crystal, space group, system, theory, remark, r²SCAN co-adsorption energy of adjacent NH3 fragments [eV]
Nd3SbSe2, Immm, (010) surface, r2SCAN, "on (010), next to Nd", 0.25
MnNiP, P-62m, (11-21) surface plane, r2SCAN, "on the NiP side of (11−21), next to Mn and Ni", -0.82
HfZrAg2Ga2, P-6m2, (11-20) surface, r2SCAN, "on (11−20), N next to Hf and Zr, H to Ag, Hf and Zr", -2.54
Sc5TiN6, C2/m, (1 3 1) surface plane, r2SCAN, "on (131), N next to Sc, H to N", -0.30